Calculated properties

| formula | symmetry | case | theory | remark | result |
|---|---|---|---|---|---|
| Ba<sub>2</sub>Mg<sub>4</sub>CoPt | Amm2, No. 38 | superlattice with a 1 + 1 repeat | LDA (VWN) | - | electronic density of states near the Fermi level (within about 0.4 eV) 0.782 states/eV per atom; maximum site-projected spin moment 0.001 μ_B |
| SrCaAu<sub>2</sub>Bi<sub>2</sub> | P3m1, No. 156 | superlattice with a 2 + 2 repeat | r²SCAN | - | computed bandgap energy 0.00 eV |
| Hf2Pd2Ni2ZnGa | P-4m2 | 1 + 1 superlattice | HSE06 | - | computed bandgap energy 0.00 eV |
| Y<sub>2</sub>Ag<sub>2</sub>SiGe | P-3m1, No. 164 | superlattice with a 2 + 2 repeat | PET-MAD-S 1.6 (machine-learned potential) | - | incompressibility 83 GPa |
| Ti<sub>2</sub>GaZn<sub>3</sub> | R-3m, No. 166 | - | OFR2 | - | electronic density of states near the Fermi level (within about 0.4 eV) 0.551 states/eV per atom; spin polarization ratio near the Fermi energy -22.31 %; maximum site-projected spin moment 0.805 μ_B |
| Rb2AgAuC4 | P-4m2 | 2 + 2 superlattice | r²SCAN | - | heat of formation 0.18 eV per atom |
| Ti<sub>2</sub>CoAl<sub>2</sub> | I4mm, No. 107 | - | r²SCAN | - | V/N 14.5 Å³/atom |
| LaBr<sub>2</sub>I | P2<sub>1</sub>/m, No. 11 | - | revTPSS | doubtful | m<sub>e</sub>* 2.95 m_e |